MACE-MPA-0 (machine-learned potential) gives lanthanum oxide (Pbcn) an energy relative to the Ia-3 structure of 70.69 meV/atom.
SCAN predicts that corundum-type indium oxide (remark: doubtful: it includes the strain energy of another functional's geometry) has an energy relative to the Ia-3 structure of 20.01 meV/atom.
DFT-PBEsol predicts that monoclinic yttrium oxide has an energy relative to the Ia-3 structure of 30.53 meV/atom.